DFT results

According to HSE, In substituting for Ge (4-fold site) in titanite-type CaGe2O5 [C2/c] (1 in 8) has a calculated widest gap near the Fermi level of 2.860 eV, a calculated gap between filled and empty levels of 0.413 eV, a net spin moment of the cell of 1 μB and a largest spin moment on one atom of 0.253 μB.

At the HSE level, a neutral zinc monovacancy (V(Zn)) in YRhZn₄ intermetallic [F-43m] (24-atom host supercell) shows a calculated widest gap near the Fermi level of 0.387 eV and a calculated gap between filled and empty levels of 0.000 eV.